Al<sub>2</sub>Mg<sub>3</sub>Pd<sub>4</sub> (P-3m1) was studied in PET-MAD-S 1.6 (machine-learned potential), where its atomic volume equals 15.4 Å³ per atom.

Within r2SCAN, AlSc<sub>2</sub>Zn (P4/mmm) (biaxially strained by +1% in the (110) plane) is found to have an atomic volume of 19.2 Å³ per atom.

BiBr<sub>6</sub>RbSr (P312) was studied in r2SCAN, where its atomic volume equals 41.8 Å³ per atom.

Mg<sub>2</sub>S<sub>3</sub>TeZn<sub>2</sub> (P3m1) (6 GPa) was studied in PBEsol, where its atomic volume equals 21.1 Å³ per atom.